{"formula": "a free-standing (211) film of 5 cation layers cut from antipolar orthorhombic (Pbca) HfO2", "case": "indexed on a 10.0 × 5.2 × 5.0 Å cell, with 3 HF taken up on each face per 89 Å² cell", "xc": "r2SCAN+rVV10", "remark": "not checked against measurements", "mean bond length of OH bound to 2 cations (at the surface) [Å]": 2.14, "mean Bader charge of OH bound to 2 cations (at the surface) [e]": -0.66}